1. YGe2TaO8 (#119): MACE-MPA-0 (machine-learned potential) formation energy from the elements -2.5 eV per atom
2. GaAlTe3 (#8): WC (remark: doubtful: it includes the strain energy of another functional's geometry) formation energy from the elements -0.3 eV per atom